First-principles data

the reaction CH3NH2* → CH3* + NH2* on Si-terminated Mo3Si(110) by harmonic transition-state theory on rev-vdW-DF2 (remark: this method missed its lab check on barriers) → log10 of the forward rate constant in s⁻¹ at 200 °C -7.6, log10 of the forward rate constant in s⁻¹ at 300 °C -3.9, log10 of the forward rate constant in s⁻¹ at 400 °C -1.3, 300 °C reverse rate constant per site at unit coverages, log10(k/s⁻¹) -9.6, common logarithm of the reaction probability per molecule striking the surface from the gas at 300 °C -10.4
hydroxylated rutile SnO₂(110) with terminal OH at 4.7 nm⁻² and bridging OH at 4.7 nm⁻², reaction O-H* + ZnCl2 → O-ZnCl* + HCl (first ligand exchange), periodic surface cell, 1.29 nm² by rev-vdW-DF2//r2SCAN+rVV10 (remark: r2SCAN+rVV10 missed its lab check on barriers; a higher saddle may lie on the way; sensitive to the slab's thickness) → activation barrier relative to the adsorbed state 1.05 eV, apparent activation energy (TS relative to the separated reactants) -0.10 eV, reverse barrier from the adsorbed products 0.24 eV, overall energy barrier including desorption (largest rise from any state to a later one) 1.23 eV
aqueous Si(GeH₃)₂F-GeH₃ + OH⁻ reaction (Si–Ge cleavage, SiGe cluster model), 3 additional explicit water molecules, 1 M etchant, associative mechanism by ωB97M-V/SMD//B3LYP-D4 (remark: this method missed its lab check; ωB97M-V's barriers for Ge and SiGe are far above those from measured etch rates) → Gibbs free energy barrier at 25 °C (largest rise from the reactants or any preceding minimum) 32.7 kJ mol⁻¹, log10 of the Eyring rate constant per bond (s⁻¹) at 25 °C and 1 M etchant 7.1, log_10 of the second-order transition-state theory rate constant per bond in M⁻¹ s⁻¹ (25 °C, dilute limit) 7.1
self-trapped holes (peroxide, charge state +2) in amorphous In-Ga-O (In:Ga = 1:5), localized within a few Å of an O site at the valence band maximum, originally coordinated by two Ga (1.82, 2.07 Å) and one In (2.08 Å) by HSE06 (relaxed in HSE06) (remark: a learned potential made the glass; not checked against measurements, and a related check on crystals missed; one site in one model; a lower form of another sort isn't counted) → effective U parameter (correlation energy) -0.18 eV
amorphous phase of InGaZnO₄ (3 K/ps quench), Ga atom (neighbours O at 1.79, 1.83 and 1.89 Å; H at 1.58 Å; nearest metal Zn at 2.90 Å; 1.58 Å from the defect) at interstitial H (charge -1; as H on metal; nearest metals Ga at 1.6 Å, Zn at 2.0 Å, Ga at 2.7 Å, Ga at 2.8 Å and Zn at 3.0 Å) by r2SCAN ΔSCF (remark: not checked against measurements; a learned potential made the glass; usually not the lowest form at this charge; without the cell's charged background, about 0.2 eV higher per unit of positive charge) → core-electron binding energy shift ΔCEBE of Ga 2p from the Ga mean in the defect-free film -0.21 eV
Os (P6₃/mmc), self-supporting film (orientation (101̄0), thickness 0.71 nm), 6-atomic-layer slab, Os-terminated on both sides with an unrelaxed first interlayer spacing of 0.79 Å by RPBE on rescaled r2SCAN geometries (remark: this method missed its lab check on elements' work functions) → WF 5.04 eV
clean β-Si₃N₄(0001) surface, C atom (bonded to 3 H and Al, and to Si of the surface) of intact adsorbed AlMe2Cl, surface coverage 0.67 nm⁻² by r2SCAN ΔSCF on r2SCAN+rVV10 geometries (remark: its lab check passed, but had no case like this; the surface is metastable, as it has a lower form; at best metastable, as a reacted form is lower) → C 1s BE (vs. E_vac of the adsorbate-free surface, one-point calibration to experiment) 291.16 eV
amorphous In2O3, In atom (neighbours O at 2.05, 2.14, 2.15, 2.35 and 2.55 Å; H at 1.84 Å; nearest metal In at 3.18 Å; 1.84 Å from the defect) at interstitial H (charge -1; as H on metal; nearest metals In at 1.8 Å, In at 2.0 Å, In at 2.8 Å, In at 3.2 Å and In at 3.3 Å) by r²SCAN (remark: such values missed their lab check, which had only other elements; a learned potential made the glass; usually not the lowest form at this charge; the sign means little, as η is near 1) → QCC C_Q for In-115 268 MHz, η (EFG) 0.99
an extra Al atom in amorphous Mo2C, relaxed from the largest voids, mean over sites by RPBE on r2SCAN geometries (remark: not checked against measurements; a learned potential made the glass) → dissolution energy relative to bulk Al 0.88 eV
supported W_3 cluster on 1L SnS₂ (1T polytype), most stable isomer identified, with any surface reaction by r2SCAN+rVV10 (remark: this method missed its lab check; it reacts with the surface, and a lower structure may well be missing) → energy gain per atom on clustering of isolated adatoms (positive if clustering is favorable) 0.77 eV, E_f/atom, referenced to the bulk metal 1.17 eV, average binding energy per atom of the supported cluster, free-atom reference (positive = bound) 7.19 eV
2×1-reconstructed Si(100) with each dimer atom terminated by one H, reaction Si-H* + Hf(NEt2)4 → Si-Hf(NEt2)3* + HNEt2 (ligand exchange on a hydrogen-ended surface), periodic surface cell, 1.18 nm² by r2SCAN+rVV10 (remark: crowded by its periodic images) → ΔZPE‡ (transition state minus adsorbed state) -0.04 eV, zero-point energy correction to the transition-state energy relative to the separated reactants -0.04 eV
B3 AlAs, Cu atom occupying an Al lattice site (Cu_Al), q = -2, defect density 1×10²⁰ cm⁻³, without phonon-carrier scattering by r2SCAN + T-matrix and Boltzmann transport (remark: this method missed its lab check on dopants that give free carriers; the defect's scattering is probably a little low) → average phonon-defect scattering rate at 0.5 THz 0.010 ns⁻¹, average phonon-defect scattering rate at 1 THz 0.23 ns⁻¹, average phonon-defect scattering rate at 1.5 THz 2.5 ns⁻¹, average phonon-defect scattering rate at 2 THz 45 ns⁻¹, average phonon-defect scattering rate at 3 THz 65 ns⁻¹, average phonon-defect scattering rate at 4 THz 62 ns⁻¹